PBE0 predicts that RaLuAcTiO6 (F-43m) has a calculated minimum vertical gap between the valence and conduction bands of 5.29 eV, a calculated Eg (with SOC) of 5.17 eV, a theoretical density of 9.05 g/cm^3 and a ΔE vs. competing phases of 49 meV per atom.